Within r2SCAN, Sm2As4O9 (P-1) is found to have a density of 5.33 g/cm³ and an energy above competing phases of -4 meV/atom. Within r2SCAN, KLiSe (#129) is found to have an energy of the cheapest swap of two unlike atoms of 1.98 eV. The (10-1) surface of Ac2Pt4Ge (P21/m) was studied in RPBE, where its adsorption energy of H by RPBE equals -0.11 eV, its adsorption energy of S by RPBE equals -1.227 eV and its adsorption energy of H less that of S by RPBE equals 1.12 eV. AlBi₈Ni₈Pr₇ (#216) was studied in r2SCAN, where its volume equals 23.9 Å³ per atom.